{"compound": "nickel rhodium telluride NiRh2Te4", "space_group": "Cm", "method": "DFT-PBE", "remark": "doubtful: it includes the strain energy of another functional's geometry", "Rh3Te4–Ni3Te4 mixing energy (C2/m endmembers as reference) [meV per atom]": -0.914}